Simulation summary

reaction MoCp(CO)* → Mo(Cp)* + CO* on Mo(111)
functional: harmonic transition-state theory on rev-vdW-DF2
remark: this method missed its lab check on barriers; an adsorbate's ring lies on the surface, and has nearly left its metal
base-10 logarithm of the forward reaction rate constant in s⁻¹ at 200 °C: 11.6
base-10 logarithm of the forward reaction rate constant in s⁻¹ at 300 °C: 11.9
base-10 logarithm of the forward reaction rate constant in s⁻¹ at 400 °C: 12.1

reaction Rh(C2H4)2(acac)* + O* → Rh(C2H4)2* + CH3C(O)2CHC(CH3)O* on Rh(211) precovered with 7.9 O per nm², 1.78 nm² cell, acac: acetylacetonate
functional: harmonic transition-state theory on rev-vdW-DF2
remark: this method missed its lab check on clean surfaces' barriers; the surface itself rearranges; the layer rearranges into a higher form than its reference, and a lower one may exist; the barrier may be too high, as the path starts above the reactants' lowest state; only an estimate, as no saddle converged; may be too fast, as any rise to the separated fragments isn't counted
log10 of the forward rate constant in s⁻¹ at 200 °C, per site at unit coverages: -17.9
log10 of the forward rate constant in s⁻¹ at 300 °C, per site at unit coverages: -12.5
log10 of the forward rate constant in s⁻¹ at 400 °C, per site at unit coverages: -8.7